{"formula": "Ge3Sn2SiN8", "sg": "C2", "xc": "DFT-LDA", "E_f [eV/atom]": -0.5}